| formula | symmetry | expt. | theory | remark | enthalpy of formation [eV per atom] |
|---|---|---|---|---|---|
| MgAlB2C2 | Pmm2 | - | PET-OMat-S (machine-learned potential) | - | 0.3 |
| Mg2SiO4 | Pbam | Mg2SiO4 (Pnma): formation enthalpy -2174 kJ/mol (298 K) | r²SCAN | - | -3.0 |
| PtNiCu2 | Pmm2 | - | MACE-MPA-0 (machine-learned potential) | - | -0.1 |
| chalcopyrite AgInSe2 | I-42d | formation enthalpy -0.6265 eV/atom | rSCAN | doubtful: it includes the strain energy of another functional's geometry | -0.5 |
| MnFeTiO5 | Cm | - | r²SCAN | doubtful: it includes the strain energy of another functional's geometry | -2.4 |
| Pd4GeSi3 | Cmc21 | - | r²SCAN | doubtful: it includes the strain energy of another functional's geometry | -0.5 |
| MgAl2ZrO6 | R32 | - | GGA-PBEsol | - | -3.1 |
| Mg4Te3Se | P-43m | - | r2SCAN+D3(BJ) | doubtful: it includes the strain energy of another functional's geometry | -1.1 |
| Na2MnO3 | C2/m | - | optB86b-vdW | not the ground state; doubtful: it includes the strain energy of another functional's geometry | -1.9 |
| ReSSe | P63mc | - | r²SCAN | doubtful: it includes the strain energy of another functional's geometry | -0.2 |
| W2TiRuO8 | Cm | - | GGA-PBEsol | - | -2.0 |
| cubic perovskite BaHfS3 | - | - | MACE-MPA-0 (machine-learned potential) | - | -1.8 |